Computed values

With r2SCAN, we obtain for H_O in zircon-type HfSiO4 a nearest-neighbour H–Hf distance, charge state -1 of 1.93 angstrom and an off-center displacement of H (charge state -1) of 1.07 angstrom.
With DD-RSH-CAM, we obtain for H_O in ordered Hf0.5Zr0.5O2 [Cmmm, no. 65] (at the 4g position coordinated by 1 Hf and 2 Zr atoms, mean bond length 2.10 Å) a nearest-neighbour H–Hf distance, charge state +1 of 2.23 angstrom, an off-center displacement of H (charge state +1) of 0.01 angstrom, a nearest-neighbour H–Zr distance, charge state 0 of 2.11 angstrom and an off-center displacement of H (charge state 0) of 0.05 angstrom.
Calculations on H_O in ferroelectric orthorhombic HfO2 (Wyckoff 4a site, coordinated by 4 Hf and 3 O, mean neighbour distance 2.33 Å) with r2SCAN (remark: this charge state isn't settled) yield a nearest-neighbour H–Hf distance, charge state -3 of 1.95 angstrom and an off-center displacement of H (charge state -3) of 1.46 angstrom.